Calculated properties

monoclinic hafnium dioxide (No. 14), Li–C complex (Liᵢ–C_O); HSE06 (remark: C_O–Li_i(+5) may not be converged); metastable charge-state transition level (6+/5+) referenced to the VBM 1.08 eV; metastable charge-state transition level (6+/5+) under the CBM 4.60 eV; metastable charge-state transition level (5+/4+) referenced to the VBM 2.69 eV; metastable charge-state transition level (5+/4+) under the CBM 3.00 eV